Computed values

At the DFT-PBEsol level, Fe3Pt5CoNi (Pm) shows a volume per atom of 13 A^3/atom.

According to MACE-MPA-0 (machine-learned potential), O4SnZr (I41md) has a volume per atom of 13 A^3/atom.